Calculated properties

crystal & method & remark & 0 K thermochemical threshold energy [eV] \\
\hline
gas-phase dissociative electron attachment e⁻ + BCl3(PMe3) → BCl2(PMe3) + Cl⁻ & r2SCAN-D4//ωB97X-D3(BJ) & not checked against measurements & 0.91 \\
reaction NiBr(NH2)(g) + e⁻ → NiBr⁺(g) + NH2(g) + 2e⁻ & PBE0-D3(BJ)//ωB97X-D3(BJ) & not checked against measurements; a ground state's spin is unsure & 11.90 \\
the gas-phase dissociative ionization e⁻ + ZnEt(nBu) → Zn(nBu)⁺ + C2H5 + 2 e⁻ & r2SCAN-D4//ωB97X-D3(BJ) & not checked against measurements & 9.41 \\
gas-phase reaction e + NiCl → Cl⁺ + Ni + 2e & B2GP-PLYP-D3(BJ)//ωB97X-D3(BJ) & not checked against measurements; the double hybrid and the other functionals disagree; spin-contaminated; an electronic state is unsure & 15.71 \\
reaction BCl2(AsH3)(g) + e⁻ → BCl2⁺(g) + AsH3(g) + 2e⁻ & PBE0-D3(BJ)//ωB97X-D3(BJ) & not checked against measurements & 8.01 \\
gas-phase ion-pair dissociation e⁻ + SiOCl → SiCl⁺ + O⁻ + e⁻ & r2SCAN-D4//ωB97X-D3(BJ) & not checked against measurements & 11.81 \\
gas-phase dissociative electron attachment e⁻ + Zr(NH2)(NMe2) → Zr(NMe2)⁻ + NH2 & PBE0-D3(BJ)//ωB97X-D3(BJ) & not checked against measurements; a ground state's spin is unsure & 3.77 \\
gas-phase dissociative electron attachment e⁻ + ZnMe(OH) → ZnMe⁻ + OH & PBE0-D3(BJ)//ωB97X-D3(BJ) & not checked against measurements & 3.46 \\